{"formula": "thermal-mode ALD W on W(110) (precursor: W(C6H6)2, co-reactant: N2H4)", "case": "doses: 10 Pa for 2 s then 100 Pa for 10 s, with 5 s purges", "xc": "a mean-field microkinetic model on optB88-vdW//rev-vdW-DF2 (worse than guessing on published processes)", "remark": "this model missed its lab check; the model has no sink for the precursor's carbon, so any that stays limits growth; saturation is unsure, as dense layers rebuild the surface; no growth of W, with solid C favoured; that may be false, as this functional puts deposition too far uphill", "net per-cycle W growth at 200 °C [atoms/nm²]": 0.00, "net per-cycle W growth at 300 °C [atoms/nm²]": 0.00}